First-principles data

monoclinic C₈H₁₂Li₂N₂O₁₃ (P2₁/m), (010) surface plane, 2 H termination above C₂HO₂, from the bulk band edges by HSE → conduction band minimum below the vacuum level 5.2 eV